| Formula | Case | Theory | Remark | Result |
|---|---|---|---|---|
| SiCl(CH3)2* → SiClCH3* + CH3* on Mo(110) | - | harmonic transition-state theory on RPBE//rev-vdW-DF2 | only an estimate, as no saddle converged; a reactant or product has no intact minimum | log10 of the backward rate constant in site⁻¹ s⁻¹ at 300 °C and unit coverages 7.8 |
| O(2×2)/Ru(0001) surface with hcp-site O at 1/4 ML coverage | surface Ru atom (bonded to H, O and 9 Ru, and to N of the adsorbate; 0.9 Å below the adsorbate-free surface's top heavy atom) beside the adsorbed product of the step NH3 → NH2* + H* (NH3 dissociates at a bond to H), coverage 0.99 per nm² | PBEsol ΔSCF on r2SCAN+rVV10 geometries | the product may have lower forms | Ru 3d5/2 binding energy (referenced to the Fermi level, calibrated to one measured line) 280.20 eV; ruthenium 3d5/2 core-electron binding energy shift (ΔCEBE) from the same level in the substrate 0.21 eV |
| a-SiO2 (4.1 OH/nm²) | reaction O-[C3H9Si]* + ZrCl4 → O-ZrCl3* + [C3H9Si]Cl at a full inhibitor layer of (dimethylamino)trimethylsilane (bound by SiMe3(NMe2) + H* → SiC3H9* + C2H7N; 2.8 per nm²), less one molecule per cell,, 1.45 nm² cell | optB88-vdW//r2SCAN+rVV10 | not checked against measurements; one patch of a glass that a learned potential made; the slab has a lower form | apparent barrier (transition state vs. separated reactants) 0.68 eV; activation energy Ea referenced to the adsorbed state 1.67 eV; ΔE, separated reactants → adsorbed products -0.73 eV; overall reaction energy, separated reactants to separated products -0.05 eV |
| H on S's site in free-standing monolayer 2H-WS2 | - | rev-vdW-DF2 | - | charge state with the lowest formation energy at midgap EF 0.00 e |